Calculated properties

| formula | system | functional | remark | BE(O 1s) relative to E$_{vac}$ of the surface prior to adsorption (single-line experimental calibration) [eV] | oxygen 1s core-electron binding energy shift (ΔCEBE) from the same level in the substrate [eV] | initial-state contribution to the O 1s core-level shift relative to the substrate peak [eV] | final-state term of ΔE$_{B}$(O 1s) relative to the substrate peak [eV] |
|---|---|---|---|---|---|---|---|
| amorphous Al$_{2}$O$_{3}$ with 7.2 OH groups/nm² | surface O atom (bonded to H and 2 Al, and to Hf of the adsorbate; donating an H bond to O; 1.2 Å below the adsorbate-free surface's top heavy atom) beside intact adsorbed Hf(NEtMe)4, adsorbed at a surface density of 0.45 × 10¹⁴ per cm² | r2SCAN ΔSCF on r2SCAN+rVV10 geometries | its lab check passed, but had no case like this; one small patch, and a learned potential made the glass; the surface is metastable, as it has a lower form; at best metastable, as a reacted form is lower | 537.18 | 1.15 | 1.03 | 0.12 |